ZrFe$_{4}$Si$_{2}$ [Pnnm] by r2SCAN meta-GGA -> volume 13.4 A^3/atom
Na2TiTeO6 [R3] by r2SCAN+rVV10 -> shear modulus 46 GPa, elastic modulus 117 GPa
Al$_{2}$GeI$_{8}$ [C2/m] by HSE06 hybrid DFT -> calculated band-gap energy 3.35 eV
W2As3 [C2/m] by r2SCAN, for its lowest face -> surface energy 0.70 J m-2, workfunction ϕ 5.22 eV
ZnIn$_{2}$GeN$_{4}$ [I-42m] by HSE06 hybrid DFT -> calculated band-gap energy 1.54 eV
CaZn2P2 [P-3m1] by r2SCAN+rVV10 -> enthalpy of formation -0.84 eV per atom
Na$_{2}$SiO$_{3}$ [Cmc2$_{1}$] by HSE06 hybrid DFT -> calculated band-gap energy 5.69 eV
β-TeO$_{3}$ by r2SCAN meta-GGA -> enthalpy of formation -0.93 eV per atom; vs experimental value: formation enthalpy -348 kJ/mol (298 K)